## Si–Si bond-breaking reaction between HF and the silicon model molecule SiH3-SiH3 in H2O solution, no-adduct direct mechanism, +1 explicit H2O, 1 M etchant
DLPNO-CCSD(T)/CBS//B3LYP-D4 plus ωB97M-V/SMD solvation results
remark: this method missed its lab check; a structure keeps a stray imaginary mode
ΔG‡(25 °C, largest rise from reactants or any earlier minimum): 160.4 kJ mol⁻¹
log10 of the reaction rate per bond in 1/s from the Eyring equation at 25 °C with 1 M etchant: -15.3

## one oxygen atom introduced into the amorphous Ti47N33O20 structure, single cell, lowest-energy site, Ti neighbors at 1.97, 1.98, 2.08 and 2.19 Å
r2SCAN results
remark: a most stable site has a host atom moved to another place, and a lower one may have been missed; a learned potential made the glass
Bader charge QB of oxygen: -1.33 e
rough estimate of the partial volume of oxygen: 2.5 Å3
maximum atomic displacement in the host (occurring for N): 2.50 Å

## amorphous InGaZnO4 with 6.9 OH/nm², band of the bend of OH bonded to Ga (the higher in wavenumber of 2 such; one mode per cell) at the reacting site before the step O-HfCl3* + H2O → O-HfCl2(OH)* + HCl (earlier: HfCl4 binds at O-H and loses Cl as HCl), 1.2 nm² per periodic cell
PBEsol results
remark: not checked against measurements; one small patch, and a learned potential made the glass; other bonds also changed, which the equation doesn't show; rough, from few k-points
IR intensity per cell summed over both in-plane directions: 110 km/mol

## sapphire (Al2O3), Al-site Tc (Tc_Al), charge +3, spin 1/2, about C1 symmetry, nucleus: O with 3 Al at 1.91 to 2.12 Å and 1 Tc at 1.95 Å, 1.95 Å from the atom with the most spin
HSE06 results
principal component of A(¹⁷O) with the smallest absolute value: 5.44 MHz
¹⁷O A-tensor eigenvalue of intermediate magnitude: 6.92 MHz
¹⁷O principal hyperfine coupling constant (largest in magnitude): -9.36 MHz
core contribution to the ¹⁷O Fermi contact term: 1.90 MHz

## bare (0001)-oriented titanium surface, surface Ti atom (bonded to 9 Ti, and to 2 O and 3 C of the adsorbate; level with the adsorbate-free surface's top heavy atom) beside reacted Mo(CO)6 (split into C4MoO4 (on Ti), C (on Ti), O (on Ti) and CO (on Ti)), θ = 0.84 nm⁻²
RPBE ΔSCF on r2SCAN+rVV10 geometries results
remark: its lab check passed, but had no case like this; other products may be lower
BE(Ti 2p3/2) relative to the Fermi edge with single-line experimental calibration: 453.81 eV
Ti 2p3/2 chemical shift referenced to the substrate's own Ti 2p3/2 line: 0.07 eV

## reaction Ir(CH2CHCH2)(CO)3(g) + 19/2 O3(g) → Ir(s) + 6 CO2(g) + 2 H2(g) + 19/2 O2(g) + 1/2 H2O(g)
rev-vdW-DF2 results
remark: this method missed its lab check, putting depositions too far uphill
ΔE_elec of reaction: -33.31 eV
Gibbs reaction energy at 200 °C, all gases at 1 bar each: -38.03 eV
Gibbs reaction energy at 300 °C, all gases at 1 bar each: -38.98 eV
Gibbs reaction energy at 400 °C, all gases at 1 bar each: -39.92 eV

## hexagonal La2O3, Zr-Hf pair (Zr_La–Hf_La), most stable geometry for each charge state
HSE06 results
remark: not checked against measurements
P_min (q = 0), lowest principal value of the elastic dipole tensor Pij (P > 0 for expansion): -13.8 eV
second-largest principal component of the elastic dipole tensor for charge state 0 (positive if the defect expands the lattice): -3.4 eV
P1 in the 0 charge state (elastic dipole principal values ordered P1 ≥ P2 ≥ P3, positive for dilatation of the crystal): 0.9 eV

## substitutional P on the Si site with added H near the Si4O5N2/Si(001) interface, depth in Si = 3.5 Å, relative to interface 1
HISS results
remark: one site in one model; its depth differs with its charge; not checked against measurements
energy of passivation with H2 molecules as the source or sink of atoms (EF midway between the Si VBM and CBM, negative if exothermic): 0.78 eV

## a-In-Ga-O (cation ratio In:Ga = 2:1), O atom (neighbours Ga at 1.88 Å (which has 5 O), Ga at 1.98 Å (6 O), In at 2.18 Å (5 O), In at 2.50 Å (4 O); 2.75 Å from the defect) at an O vacancy (charge 0; the missing O was bonded to 4 In; nearest metals In at 1.6 Å, In at 2.2 Å, In at 2.2 Å, In at 2.6 Å and In at 3.6 Å), convolved with a 1 eV broadening function, energies calibrated on the observed peak of ZnO
r2SCAN with a full core hole results
remark: such values missed their lab check; a learned potential made the glass
O K-edge onset energy (σ = 0.25 Mb): 531.68 eV
center of gravity of the O K-edge absorption from 528 to 548 eV: 538.80 eV
E_peak (O K-edge XAS, peak 1 of 2): 535.0 eV
O K-edge absorption peak energy (2nd of 2 peaks): 541.6 eV

## a-In-Zn-O (cation ratio In:Zn = 1:2), In atom (bonded to 5 O; 3.13 Å from the defect) at an O vacancy with two H 4.3 Å away (charge 0; as two H on metals; the missing O was bonded to 4 In; the metals nearest to the vacant site are In at 2.2 Å, In at 2.7 Å, In at 2.7 Å, In at 2.9 Å and Zn at 3.0 Å)
r2SCAN results
remark: not checked against measurements; a learned potential made the glass; includes a lasting rearrangement of the glass; with the core hole its sign may differ
initial-state indium 1s core-electron binding energy minus its mean value in the film without defects: 0.38 eV
initial-state ΔBE(In 1s) vs. the same atom without the defect: -0.17 eV

## unpassivated diamond (100) 2×1 with symmetric dimers, C atom (in CH3O; bonded to 3 H and O) of reacted MeOH (split into CH3O (on C) and H (on C)), θ = 0.99 nm⁻²
r2SCAN ΔSCF on r2SCAN+rVV10 geometries results
remark: other products may be lower
BE(C 1s) relative to E_vac of the surface prior to adsorption (single-line experimental calibration): 291.69 eV
C 1s chemical shift referenced to the substrate's own C 1s line: 0.74 eV
initial-state contribution to the C 1s core-level shift relative to the substrate peak: -0.54 eV
screening component of the substrate-referenced carbon 1s binding-energy shift: 1.28 eV

## the reaction Si3H8* → SiH3SiHSiH3* + H* on Si-terminated NbSi2(10-12) precovered with 9.1 Cl per nm², 1.53 nm² cell
optB88-vdW//rev-vdW-DF2 results
remark: the same calculation in rev-vdW-DF2 missed its lab check on clean surfaces' barriers; the surface itself rearranges; the layer rearranges into a lower form than its reference; the layer rearranges into a higher form than its reference, and a lower one may exist; the layer has a lower arrangement that the search missed; the barrier may be too high, as the path starts above the reactants' lowest state; the search may have missed a lower arrangement of the layer; may include a further rebuilding of the surface
reverse barrier referenced to the products adsorbed separately: 2.16 eV

## MeCpH adsorbed on Al-terminated D023-ZrAl3(110), MeCpH: 1-methylcyclopentadiene
optB88-vdW//rev-vdW-DF2 results
remark: the same calculation in rev-vdW-DF2 missed its lab check
adsorption energy E_ads (negative = bound): -1.22 eV
formation energy w.r.t. CH4(g) + H2(g): 5.23 eV

## a-Ga-Zn-O (cation ratio Ga:Zn = 5:1), O atom (bonded to 3 Ga; 2.60 Å from the defect) at an O vacancy (charge +2; the missing O was bonded to 3 Ga and 1 Zn; nearest metals Zn at 2.3 Å, Ga at 2.4 Å, Ga at 2.5 Å, Ga at 2.6 Å and Ga at 3.2 Å)
LAK on r2SCAN geometries results
remark: such values missed their lab check; a learned potential made the glass; includes a lasting rearrangement of the glass
¹⁷O quadrupolar coupling constant C_Q: 5.80 MHz

## non-crystalline In–Ga–Zn oxide with [In]:[Ga]:[Zn] = 2:3:1, O atom (bonded to 1 In, 1 Ga and 1 Zn at 1.86 to 2.06 Å), pristine, quenched model 5
r2SCAN results
remark: such values missed their lab check; a learned potential made the glass
¹⁷O quadrupolar coupling constant C_Q: 4.64 MHz
asymmetry ηQ of the quadrupole coupling tensor: 0.47

## aqueous conversion of [SbBr(OH)2(H2O)] (seesaw, singlet) to [SbBr(OH)2] (trigonal pyramidal, singlet), reaction balanced with liquid water
PBE0-D3(BJ)/SMD//B3LYP-D4 with no outer waters results
remark: not checked against measurements
change in standard Gibbs free energy at 25 °C: -7.3 kJ mol⁻¹